Calculated properties

Q: What does LDA give for rock-salt barium oxide [Fm-3m, cubic]?
A: The polycrystalline Poisson's ratio ν (Hill average) is 0.296, the vL (polycrystal) is 4.738 km/s, the polycrystalline shear wave velocity is 2.549 km/s and the elastic Debye temperature θD is 310.5 K.
In experiments on BaO (Fm-3m), the Poisson's ratio is 0.297 (rock salt, 298 K, adiabatic, Hill average of single-crystal constants, ultrasonic pulse), the longitudinal speed of sound is 4.489 km/s (rock salt, 280 K, adiabatic, Hill average of single-crystal constants, ultrasonic pulse), the transverse speed of sound is 2.43 km/s (rock salt, polycrystal) and the Debye temperature is 320 K.

Q: What does PBEsol give for AlGa₃PAs₂Sb [P1, triclinic]?
A: The bulk modulus K is 68 GPa.